DFT results

At the r2SCAN level, Ba2MgF6 in P-3m1 shows a calculated minimum vertical band gap of 8.476 eV.

At the HSE06 level, the neutral V_Ba defect in Ba2SrAl2As4 in P-1, No. 2 (36-atom cell) shows a calculated maximum gap around the Fermi energy of 0.817 eV and a calculated occupied-unoccupied gap of 0.000 eV.

At the LDA level, the CaAg2Se2(11-20) surface in P-3m1, No. 164 (8.6 Å film) shows an ionisation energy of 4.9 eV.

At the HSE12s level, the (101) surface of LaRhAsF in P4/nmm (3.6 Å film) shows a calculated minimum vertical band gap of 0.839 eV.

According to r2SCAN+rVV10, the SrMgLaIn(110) surface in F-43m, No. 216 (11.2 Å film) has a work function of 3.3 eV.

At the BEEF-vdW level, the NbAu4(10-11) surface in R-3m, No. 166 (10.0 Å film) (remark: doubtful: it includes the strain energy of another functional's geometry) shows a specific surface energy of 1.0 J m⁻².

According to r2SCAN-L, the Mn_Ru defect in BaNiRuGe2 in I-4m2, No. 119 (1 in 5) has a mean density of states in a window of roughly ±0.4 eV centred on EF of 0.458 states/eV per atom.

According to HSE03, Ca substituting for Ti in Ti3Pt in Pm-3n (1 in 24) has a mean density of states in a window of roughly ±0.4 eV centred on EF of 0.944 states/eV per atom.

According to EAM (force field), Pt3AgCu4 in Pmm2 has a V/N of 13 Å3/atom.

According to r2SCAN, the W_Ti defect (site 1 of 4) in Ti8CN4 in P-4m2, No. 115 (1 in 16) has a unit-cell parameter a of 4.206 Å, a c lattice constant of 8.568 Å, an average of the 4 shortest interatomic distances from the doping site of 2.132 Å and a relative variation of the volume per atom of -0.209 %.

According to r2SCAN, the CrN2(11-20) surface in P-6m2, No. 187 (8.0 Å film) (remark: doubtful) has a net magnetization of 0.2 μB per atom.

According to vdW-DF2, the La2ReO5(100) surface in I4/m, No. 87 (8.9 Å film) (remark: doubtful: it includes the strain energy of another functional's geometry) has a specific surface energy of 1.4 J m⁻².

At the HSE06 level, Au substituting for Ta in M-type LuTaO4 in C2/c (1 in 4) shows a substitution energy of 13.2 eV.

According to vdW-DF2, the neutral Sc_Zr defect in ScZrSi in P4/nmm, No. 129 (24-atom cell, from the pure elements) (remark: doubtful: it includes the strain energy of another functional's geometry) has a formation enthalpy of -0.1 eV.

At the HISS level, the NbPt2(110) surface in Immm, No. 71 (6.8 Å film) shows a work function of 4.8 eV.

According to PBEsol, the K2AuCoO4(010) surface in Amm2, No. 38 (11.1 Å film) has a calculated E_gap of 0.0 eV.

At the r2SCAN level, Ir4SnP11 in P1, No. 1 (far pair) (remark: doubtful) shows an energy change ΔE on forming the pair from isolated defects of -0.129 eV.

According to HSE12s, the Ti_V defect in beta-BaV2P4O14 (1 in 4) has a calculated occupied-unoccupied gap of 1.830 eV, a total magnetic moment per cell of 7 μB and a highest spin moment of any atom of 1.674 μB.

According to LDA, the neutral Hg_Rh defect in RhHg2 in P4/mmm, No. 123 (24-atom cell) has a mean density of states in a window of roughly ±0.4 eV centred on EF of 0.390 states/eV per atom.

At the MACE-MPA-0 (machine-learned potential) level, a neutral In-on-As antisite in In3AlN3As in Pm (32-atom cell, from the pure elements) (remark: doubtful: it relaxed to a cell whose proportions differ from the given one's by over 8%) shows a formation enthalpy of 0.8 eV.

According to PBEsol, Ti6MoCo5 in Cmmm has a θD from elastic constants of 441.9 K.

According to LDA, a neutral C interstitial in Zr4InC2S in P-6m2 (32-atom cell, from the pure elements) (remark: doubtful: it includes the strain energy of another functional's geometry) has a formation enthalpy of 2.2 eV.

At the PBEsol level, the Au_Cd defect in Cd2GeAs4 in Pnma, No. 62 (1 in 8) shows a substitution energy of 0.4 eV.

According to r2SCAN+D3(BJ), the Br_S defect (next to 3 Ti) in TiMoS2Se2 in P3m1, No. 156 (1 in 8) has a substitution energy of -0.1 eV.